Calculated properties

PET-OMat-S (machine-learned potential) predicts that trigonal CaAl2PbSi (P3m1, #156) has a lowest optical phonon at the zone centre (negative if imaginary) of 55.24 cm⁻¹.
PBEsol predicts that monoclinic Cd4SSeTe2 (Cm, #8) has a lowest optical phonon at the zone centre (negative if imaginary) of 28.31 cm⁻¹.
PBEsol predicts that TaWMo3 (Cm) has a lowest optical phonon at the zone centre (negative if imaginary) of 140.4 cm⁻¹.
PET-OMat-S (machine-learned potential) gives trigonal ordered Sn0.5Ge0.25Si0.25 (P3m1, #156) a lowest optical phonon at the zone centre (negative if imaginary) of 36.21 cm⁻¹.
PET-OMat-S (machine-learned potential) predicts that BiSbSeTe2 (Cm) has a lowest optical phonon at the zone centre (negative if imaginary) of 31.38 cm⁻¹.
PBEsol predicts that CoNiB2 (Amm2) has a lowest optical phonon at the zone centre (negative if imaginary) of 242.4 cm⁻¹.
PBEsol gives ZnZrO3 (R3c) a lowest optical phonon at the zone centre (negative if imaginary) of 89.60 cm⁻¹ and a mean electronic relative permittivity of 5.037.
SevenNet-0 (machine-learned potential) gives tetragonal PrScAgZn (P4mm, #99) a lowest optical phonon at the zone centre (negative if imaginary) of 62.34 cm⁻¹.